Ba2SnS3F2 in Pnma (at 300 K) was studied in r²SCAN, where its lattice thermal conductivity (a) equals 3.0 W/(m K), its lattice thermal conductivity (b) equals 2.4 W/(m K) and its lattice thermal conductivity (c) equals 2.0 W/(m K).
MgHgSi2As4 in I-4, tetragonal was studied in r²SCAN (remark: signs depend on the cell's orientation), where its second-harmonic coefficient (d14) equals 129 pm/V and its second-harmonic coefficient (d31) equals -14.4 pm/V.